DFT results

r²SCAN+rVV10 with HSE06 band edges predicts that Cmcm Sr3Sn2O7(100) on I-42d ZnGeAs2(100) has a valence offset (film less substrate) of -3.12 eV and a conduction offset (film less substrate) of -0.0147 eV.
r²SCAN+rVV10 gives InGaO₃(0001) (P6₃/mmc)/Si₂N₂O(100) (Cmc2₁) a shortest distance across of 1.69 Å.
r²SCAN+rVV10 gives P63/mmc Hf(10-10) on P212121 GeF2(101) a shortest distance across of 2.05 Å and an interface dipole of -0.0737 eV.
r²SCAN+rVV10 with HSE06 band edges gives the MgAu(110) (Pm3̄m)/MnO(100) (Fm3̄m) interface (remark: this method failed a lab check: a barrier's change between two metals on one substrate) an electron barrier of 1.22 eV and a hole barrier of 1.79 eV.
r²SCAN+rVV10 gives MgO(100) (Fm3̄m)/NiO(100) (Fm3̄m) a work of separation of 2.64 J/m², a shortest distance across of 2.09 Å and an interface dipole of -1.01 eV.
r²SCAN+rVV10 predicts that Fm-3m CsH(100) on Cmc21 K2S3(110) has a work of separation of 0.208 J/m², a shortest distance across of 2.73 Å and an interface dipole of -0.174 eV.
r²SCAN+rVV10 gives SrCaSi(001) (Pnma)/KNdS₂(0001) (R3̄m) a work of separation of 0.655 J/m², a shortest distance across of 2.97 Å and an interface dipole of 3.11 eV.
r²SCAN+rVV10 with HSE06 band edges predicts that the ZrGeTe₄(010) (Cmc2₁)/Ag₂ZnSnS₄(001) (I4̄2m) heterojunction has a valence offset (film less substrate) of 0.571 eV and a conduction offset (film less substrate) of -0.116 eV.